Simulation summary

Formula & System & Functional & Remark & Result \\
\hline
otherwise clean Si(001)-2×1 & reaction Ga(CH3)2* → GaCH3* + CH3* (decomposition of an adsorbed fragment; the group's CH3 moves to a surface Si atom that is three or more bonds from its site, and its Ga atom bonds to a surface Si atom that is two bonds from its site) at the two atoms of one dimer (Si-Ga(CH3)2 and Si-CH3), 2.36 nm² cell & RPBE//r2SCAN+rVV10 & not checked against measurements & ΔE to the best-site product found -1.19 eV \\
CHNH* → CH* + NH* on Mo(111) & - & rev-vdW-DF2 & not checked against measurements & ΔE_rxn (species adsorbed separately) -0.89 eV \\